Simulation summary

We ran r²SCAN on r²SCAN+rVV10 geometries on a surface Ru atom (bonded to H and 9 Ru; level with the adsorbate-free surface's top heavy atom) beside reacted SiMe3(OEt) (split into C4H11OSi (on Ru) and CH3 (on Ru)) on adsorbate-free Ru (0001) facet (coverage 0.99 × 10¹⁴ cm⁻²) (remark: other products may be lower) and found that its atoms-in-molecules (AIM) charge on Ru in the ground state is -0.01 e and its Bader charge of Ru with the core hole (hole charge included) is -0.29 e.